Calculated properties

## α-cristobalite SiO2(101) with 4.9 single silanols per nm², reaction O-H* + BEt3 → O-BEt2* + C2H6 (first ligand exchange), 1.63 nm² cell
r2SCAN+rVV10 results
new B-O bond length in the product: 1.38 angstrom